[r²SCAN+D3(BJ)] HfTiSe2Te2 (Pm), +1.5% (100) biaxial strain: longest distance from Te to its first shell of neighbours = 2.889 Å, strain normal to the (100) plane = -0.829 %
[r²SCAN] In2Te (Cmcm), +2% (100) biaxial strain: longest distance from Te to its first shell of neighbours = 3.252 Å, strain normal to the (100) plane = -1.193 %